First-principles data

At the HSE06-D3//r2SCAN+rVV10 level, ZnMe2 adsorbed on a free monolayer of MoS2 (coverage 0.72 per nm², intact) (remark: not checked against measurements) shows an adsorption energy E_ads (negative = exothermic) of -0.52 eV. According to LAK on r2SCAN geometries, an O vacancy holding one H (charge 0; as H on metal; the missing O was bonded to 2 In and 1 Ga; nearest metals In at 1.9 Å, In at 2.0 Å, Ga at 2.7 Å, In at 3.4 Å and In at 3.6 Å) in amorphous In-Ga oxide (In:Ga = 2:1) (remark: not checked against measurements; a learned potential made the glass; it may ionize in a larger cell; this form is never the stable one in HSE06) has a standard deviation of the full EPR spectrum due to In, Ga and H hyperfine splittings of 97.0 mT, a square root of the second central moment of the full EPR spectrum due to In, Ga and H hyperfine interactions without the nucleus contributing most of 24.1 mT and a spin participation number divided by the number of atoms in the cell (N ≈ 180) of 0.032. At the optB88-vdW//r2SCAN+rVV10 level, the reaction SnCl4 → SnCl3* + Cl* on Si(100)-(2×1):H with one H per dimer atom (1.18 nm² periodic slab model) (remark: not checked against measurements) shows a reaction energy from the separated reactants to the adsorbed products of -1.10 eV. At the ωB97M-V/SMD//B3LYP-D4 with 12 explicit outer waters and a learned potential's vibrations level, the aqueous conversion of [MoO2(H3SiO4)2(OH)]⁻ (trigonal bipyramidal, singlet, ligand bound by 2 O, protonated at O ×6) to [MoO2(H2SiO4)(H3SiO4)(H2O)]⁻ (octahedral, singlet, ligand bound by 3 O, protonated at O ×5) (balanced by liquid water; ligand, in any protonation state: silicate) (remark: not checked against measurements; unsure by about 10 kJ/mol) shows a ΔG° at 25 °C of 13.0 kJ/mol. According to r²SCAN, an O atom (bonded to 1 In, 1 Ga and 1 Zn; 3.00 Å from the defect) at an O vacancy holding one H (charge +1; as H on metal; the missing O was bonded to 2 In and 1 Ga; nearest metals Ga at 1.5 Å, In at 2.2 Å, In at 2.7 Å, Ga at 3.5 Å and Ga at 3.6 Å) in a-InGaZnO4 model prepared by cooling at 270 K/ps (remark: such values missed their lab check; a learned potential made the glass) has a C_Q (e²qQ/h) of ¹⁷O of 5.71 MHz and a η (EFG) of 0.53. At the scalar-relativistic CCSD(T) level, an isolated pair of neutral F and Nb atoms (lowest electronic state found, relative to the separate atoms) (remark: not checked against measurements) shows a potential energy of interaction with the atoms 0.7 Å apart of 236.6 eV, a potential energy of interaction with the atoms 0.8 Å apart of 133.4 eV, a potential energy of interaction with the atoms 0.9 Å apart of 76.99 eV, a potential energy of interaction with the atoms 1 Å apart of 44.74 eV, a potential energy of interaction with the atoms 1.1 Å apart of 25.19 eV and a potential energy of interaction with the atoms 1.2 Å apart of 12.86 eV. At the PBEsol on HSE06 geometries level, interstitial F next to interstitial F in alpha-quartz SiO2 [P3221] (charge -1, spin 1/2, about C1 symmetry, nucleus: Si with 2 F at 1.66 to 1.70 Å and 4 O at 1.68 to 1.85 Å, 1.85 Å from the atom with the most spin) (remark: this charge is never the stable one; HSE06, which gave the structure, may spread the hole too far; the isotropic part lacks core polarization) shows an isotropic HFCC of ²⁹Si of 16.0 MHz and an A_dip(²⁹Si) (A∥ = A_iso + 2A_dip) of 0.27 MHz. At the ωB97M-V//ωB97X-D3(BJ) level, the fragmentation of gaseous SnH(CF3) into SnH and CF3⁻ upon electron capture (remark: not checked against measurements) shows a minimum energy thermochemically required for the reaction at 0 K of 0.57 eV. At the transition-state theory on rev-vdW-DF2//r2SCAN+rVV10 (no better than guessing on published processes) level, the initial uptake of tricarbonyl(cycloheptatriene)molybdenum after the inhibitor acetylacetone (enol) (100 Pa; a full layer wherever it stays) on adsorbate-free Mo(110) against non-crystalline Si3N4 with 4.3 NH2 and 4.3 NH per square nanometre (gas-phase precursor at a pressure of 10 Pa) (remark: this method missed its lab check on sticking probabilities; first steps on ideal surfaces, not a film's selectivity; one patch of a glass that a learned potential made; the slab has a lower form; this approach missed its lab check on selectivity; uptake on Mo(110) may be too high) shows a log10 of the relative uptake rate on Mo(110) versus Si3N4 at 150 °C of -12.3, a log10 of the relative uptake rate on Mo(110) versus Si3N4 at 250 °C of -10.4 and a log10 of the relative uptake rate on Mo(110) versus Si3N4 at 350 °C of -9.2. At the r2SCAN-D4/SMD//B3LYP-D4 level, the aqueous reaction H2O + SiH2Cl(SiH3) → HCl + SiH2(OH)(SiH3) (undissociated molecules at 1 mol/L in pure water, no explicit solvent) (remark: checked against only a few measurements) shows a reaction Gibbs energy Δ_rG at 25 °C of 11.0 kJ/mol. According to r2SCAN+rVV10, a C atom (in C7H10Pt; bonded to 3 C and Pt) of reacted Pt(MeCp)Me3 (split into C7H10Pt (on Co) and 2 × CH3 (on Co)) on bare Co(0001) surface (adsorbed at an areal density of 1.19/nm²) (remark: other products may be lower) has a smallest bonded C–C distance of 1.43 Å, a max. C-C bond distance of 1.50 Å, a C-Pt bond distance of 2.27 Å and a height above the topmost non-hydrogen atom of the adsorbate-free surface of 3.8 Å. At the HSE06-D3(BJ)//r2SCAN+rVV10 level, the reaction SiH2Cl2(g) → SiHCl2* + H* (dissociative adsorption) at the two atoms of one dimer (bare Ge and bare Ge) on otherwise H-covered Si(001) with a (2×1) reconstruction (2.36 nm² simulation cell) (remark: r2SCAN+rVV10 missed its lab check on barriers) shows an E_a (relative to the adsorbed state) of 0.49 eV, an energy of the transition state above the separated reactants of -0.05 eV, a reverse barrier of 2.00 eV and an energetic span δE, max(E_j − E_i) with state j after state i of 0.49 eV. According to r2SCAN on r2SCAN+rVV10 geometries, a C atom (bonded to 3 H and C) of intact adsorbed acetic acid on p(2×2)-O/Ir(111) (0.25 ML, fcc hollow) (adsorbed at an areal density of 0.98/nm²) (remark: at best metastable, as a reacted form is lower) has a Bader atomic charge q(C) in the electronic ground state of 0.00 e. At the HSE level, an O vacancy (charge +1; the missing O was bonded to 2 Ga and 1 Zn; nearest metals Ga at 1.9 Å, Ga at 1.9 Å, Zn at 2.8 Å, Ga at 3.2 Å and Ga at 3.3 Å) in amorphous In-Ga-Zn oxide (In:Ga:Zn = 1:3:2) (remark: not checked against measurements; a learned potential made the glass) shows an energy above the average of the two neighbouring charge states (positive values indicate a form that is never stable) of 1.43 eV. According to HSE06 ΔSCF on r2SCAN geometries, a Ga atom (neighbours O at 1.79, 1.85, 1.87 and 1.94 Å; nearest metal Zn at 3.06 Å) in amorphous mixed oxide of indium, gallium and zinc in the atomic proportions 1:2:1 (no defects, quench #4) (remark: not checked against measurements; a learned potential made the glass) has a ΔE_B(Ga 2p) with respect to the pristine-film Ga average of -0.03 eV. According to r2SCAN+rVV10, the 180° domain wall on (100) in polar orthorhombic (Pca21) ZrO2 (tetragonal mode keeps its sign, polar-layer registry shifted by half a unit cell, lattice strain of 0% in a and -1.5% in b, normal to the polar direction) (remark: not checked against measurements) has a calculated bandgap (of a single domain, on the supercell's k-mesh) of 4.37 eV, a calculated bandgap (with the walls, on the supercell's k-mesh) of 4.39 eV, a VBM energy measured from the VBM of a single domain of 0.02 eV and a ΔE_c relative to a single domain of 0.05 eV. At the r²SCAN level, an O atom (bonded to 1 In and 3 Zn; 3.02 Å from the defect) at interstitial H (charge -1; as H on metal; nearest metals Zn at 1.7 Å, Zn at 1.8 Å, In at 2.2 Å, Zn at 3.3 Å and Zn at 3.3 Å) in amorphous ternary oxide containing indium and zinc in a mole ratio of 1 to 1 (remark: not checked against measurements; a learned potential made the glass; usually not the lowest form at this charge; includes a lasting rearrangement of the glass; without the cell's charged background, about 0.2 eV higher per unit of positive charge; with the core hole its sign may differ) shows an initial-state contribution to the O 1s binding energy shift from the average over O atoms in the defect-free film of 0.19 eV and a ΔE_B(O 1s, initial state) with respect to the same site in the defect-free cell of 0.18 eV. According to harmonic transition-state theory on optB88-vdW//rev-vdW-DF2, the reaction AlH2(EtCp)* → AlH(EtCp)* + H* on Al/Co-terminated CoAl(110) (remark: the same calculation in rev-vdW-DF2 missed its lab check on barriers) has a 200 °C forward rate constant, log10(k/s⁻¹) of 12.7, a 300 °C forward rate constant, log10(k/s⁻¹) of 12.8, a 400 °C forward rate constant, log10(k/s⁻¹) of 12.8, a log10 of the reverse rate constant in s⁻¹ at 300 °C, per site at unit coverages of 13.0 and a log10 of the reactive sticking coefficient at 300 °C of 0.0. According to r2SCAN-D4//ωB97X-D3(BJ), the gas-phase dissociative ionization e⁻ + InMe2(iBu) → InMe2 + iBu⁺ (rearranged) + 2 e⁻ (remark: not checked against measurements) has a minimum energy thermochemically required for the reaction at 0 K of 8.75 eV. At the r2SCAN-D4//ωB97X-D3(BJ) level, the gas-phase dissociative ionization e⁻ + 1-C4F8 → CF2CFCF2⁺ + CF3 + 2 e⁻ (parent molecule: octafluoro-1-butene) shows a minimum energy thermochemically required for the reaction at 0 K of 11.04 eV. At the HSE06 (partly with r2SCAN force constants) + T-matrix and Boltzmann transport level, titanium on the tin site (Ti_Sn) in rutile SnO2 (direction-averaged, at a neutral defect density of 1e20 cm^-3) (remark: the same calculation in r2SCAN missed its lab check) shows a k_L (T = 300 K, boundary scattering length 20 nm) of 11.5 W/(m K), a k_L (T = 300 K, boundary scattering length 100 nm) of 21.7 W/(m K) and a k_L (T = 300 K, boundary scattering length 1000 nm) of 34.1 W/(m K). At the r2SCAN+rVV10 level, the reaction Si-Si + HF → Si-F + H-Si of one molecule with one Si-Si bond in a-SiOₓ (x = 1.5, Si44O66 model) (at one 2.34 Å bond picked as typical, with the attacked Si bonded to 2 O and 2 Si, and the leaving Si to 4 Si at angles of 96°, 97° and 104° to the bond) (remark: this method missed its lab check on reaction energies; the glass is a bond-switching model) shows a ΔE_rxn (vs. free molecule + empty glass, negative = favourable) of -0.85 eV. At the optB86b-vdW on r2SCAN geometries level, cobalt diffusing by the vacancy mechanism in Ta2C [P-3m1] (substitutional on the Ta site, paired with V_Ta) shows a Co magnetic moment in the lowest-energy configuration of 0.0 Bohr magnetons. At the HSE level, an O vacancy in a stack of amorphous Al2O3 between TiN(001) electrodes (2.0 Å from the electrode's outer plane at interface 2, at a site bonded to 2 Al + 1 Ti, 8.6×10¹³ per cm²) (remark: one site in one model; not checked against measurements) shows an E_form (E_F = electrode Fermi level, μ referenced to molecular O2) of 5.77 eV, an energy of O uptake by the electrode from this site onto an interior N site, the N relocating towards or into the interface (negative when downhill) of 6.63 eV, a ΔE_scav for O from this site into a N vacancy already present in the electrode (< 0 favourable) of 1.75 eV and a ΔE(O: this site → nearer interface), negative if favorable of 1.52 eV.